Calculated properties

## InCu₃La₃ (Cmcm), species: H2
DFT-r2SCAN results
−ΔE_rxn for H₂ uptake: 2.10 eV per molecule
gravimetric H₂ uptake in the first step: 0.14 %